Compound	Space group	Theory	Calculated band-gap energy [eV]
AgAuS	Fddd, no. 70	HSE06	0.79
(C12H8Cl)Cl	P-1, no. 2	HSE06+D3	3.35
La3Au3As4	P-3m1, no. 164	r²SCAN+rVV10	0.00
Cs3NiO2(O2)	P1, no. 1	r²SCAN+U	0.06
TaI3Cl2	P-1, no. 2	HSE06	2.03
Cs2SnCl4	I4/mmm, no. 139	HSEsol	1.93
BaSrTeF2	P4/nmm, no. 129	HSE06	3.15
K2Ga3Te4	C2/m, no. 12	r²SCAN+rVV10	0.93